Calculated properties

MoAsF (space group R3m), atomically thin sheet, 1 layer by PET-MAD-S 1.6+D3(BJ) (machine-learned potential) => cleavage energy 0.52 J m-2
MoSSe (space group P6_3mc), atomically thin sheet, 3 layers by PET-MAD-S 1.6+D3(BJ) (machine-learned potential) => cleavage energy 0.48 J m-2
HfZrS4 (space group C2/m), sheet, 2 layers by PET-OMAD-S+D3(BJ) (machine-learned potential) => cleavage energy 0.71 J m-2
Nb4FeSe8 (niobium iron selenide) (space group C2/m), atomically thin sheet, 2 layers by PBE+D3(BJ) (remark: doubtful) => cleavage energy 0.62 J m-2
ε-indium(II) selenide (space group P-6m2), atomically thin sheet, 1 layer by PBE+D3(BJ) => cleavage energy 0.31 J m-2
GaTeCl (space group Pnnm), sheet, 2 layers by PBE+D3(BJ) => cleavage energy 0.27 J m-2
zirconium pentatelluride (space group Cmcm), atomically thin sheet, 2 layers by MACE-MPA-0+D3(BJ) (machine-learned potential) => cleavage energy 0.42 J m-2
orthorhombic silicon monophosphide (space group Cmc2_1), atomically thin sheet, 2 layers by MACE-MPA-0+D3(BJ) (machine-learned potential) => cleavage energy 0.49 J m-2